First-principles data

Crystal & Symmetry & Theory & Distance to the next valence band [eV] \\
\hline
LaInSe$_{2}$ & Amm2 & r²SCAN+rVV10 & 2.14 \\